Calculated properties

Formula	Space group	Functional	Remark	Average volume per atom [Å3/atom]
ZrHfO	P2/m	hybrid DFT (HSE06)	-	16
Ti2HfC2	R-3m	DFT (PBEsol)	-	13
ordered Si0.5Ge0.5S2	I41/a	vdW-DF	-	24
Cu2CdGeS3Se	Cm	hybrid DFT (HSE06)	-	21
Cu2Al3	P-3m1	EAM (force field)	-	14
YNa2KBr5Cl	P1	hybrid DFT (HSE06)	-	33
Sn2RhZnSr	P4/nmm	DFT (r2SCAN)	-	23
Na2CN2	C2/m	DFT-LDA	-	12
NbMn2Ge	Ama2	DFT (r2SCAN)	doubtful: a missing or small moment may come from starting with too little spin, or none	13
SnSrO2	Pmmn	hybrid DFT (HSE06)	-	22
AlGa2P3	I-4m2	DFT (PBEsol)	-	20
Ba6Zn6Ge3Sn2Si	P-62m	DFT (PBEsol)	-	28
Rh4MoZr5	P4/mmm	PET-OMAD-S (machine-learned potential)	-	17
Ta3NbSi3	Cmcm	SevenNet-l3i5 (machine-learned potential)	-	16
Sn2BO3Br	P321	DFT (PBEsol)	-	19
AlO	I4/mmm	WC	-	13